Simulation summary

Compound  Space group  Theory  Lowest optical-branch frequency at the BZ center (negative for an imaginary mode) [1/cm]
TiNiAl6  C2/m  PBEsol  55.19
CsLaTe2  R-3m  SevenNet-0 (machine-learned potential)  34.92